A Zn atom (bonded to 4 O; 3.81 Å from the defect) at an O vacancy holding one H (charge +1; as H on metal; the missing O was bonded to 4 Zn; nearest metals Zn at 1.6 Å, Zn at 2.0 Å, Zn at 2.1 Å, Zn at 2.9 Å and Zn at 3.5 Å) in Ga-Zn-O in the amorphous phase (Ga:Zn at. ratio 1:5) was studied in LAK on r2SCAN geometries (remark: such values missed their lab check; a learned potential made the glass), where its C_Q (e²qQ/h) of ⁶⁷Zn equals 28.6 MHz.

A Zn atom (bonded to 4 O; 3.26 Å from the defect) at an O vacancy holding two H (charge 0; as two H on metals; the missing O was bonded to 3 In and 1 Zn; nearest metals Zn at 1.9 Å, In at 2.1 Å, In at 2.2 Å, In at 2.8 Å and In at 3.0 Å) in In-Zn-O in the amorphous phase (In:Zn at. ratio 1:1) was studied in LAK on r2SCAN geometries (remark: such values missed their lab check; a learned potential made the glass), where its C_Q (e²qQ/h) of ⁶⁷Zn equals 26.9 MHz.